Calculated properties

Q: What does r²SCAN give for Dy2CoSi2 (C2/m)?
A: The bulk modulus is 101 GPa.

Task: estimate the r2SCAN+rVV10 result for ZnPbBiAs (R3m).
Answer: bulk modulus 45 GPa